Simulation summary

compound & case & functional & remark & result \\
\hline
bare α-Al2O3(0001) & surface Al atom (bonded to 6 O; 0.7 Å below the adsorbate-free surface's top heavy atom) beside reacted SiMe2Cl2 (split into C2H6ClSi (on O) and Cl (on Al)), coverage 0.73 per nm² & r²SCAN ΔSCF on r²SCAN+rVV10 geometries & its lab check passed, but had no case like this; its calibration, in a metal, may not carry over; other products may be lower & core-level Al 2p3/2 binding energy (from the vacuum level of the adsorbate-free surface, calibrated to one measured line) 78.75 eV \\
amorphous GeO$_2$ network & reaction Ge-O + HCl → Ge-Cl + H-O of one molecule with one Ge-O bond, lowest value found among bonds of this type & r²SCAN+rVV10 & barely checked against measurements; a learned potential made the glass; probably about 0.2 eV too low, to judge by coupled cluster on molecules; a higher saddle may lie on the way & transition-state energy (relative to the free gas and the empty glass) -0.07 eV \\